r2SCAN ΔSCF run on low-density amorphous InGaZnO4 (5.24 g/cm³), In atom (with a share of the trapped electrons; neighbours O at 2.03, 2.19 and 2.20 Å; nearest metal In at 2.77 Å; 1.98 Å from the defect) at an O vacancy (charge 0; the missing O was bonded to 3 In and 1 Zn; nearest metals In at 1.5 Å, In at 2.0 Å, Zn at 2.8 Å, In at 2.8 Å and In at 3.3 Å) (remark: not checked against measurements; a learned potential made the glass) finished: EB(In 3d) − ⟨EB(In 3d, defect-free film)⟩ = -0.28 eV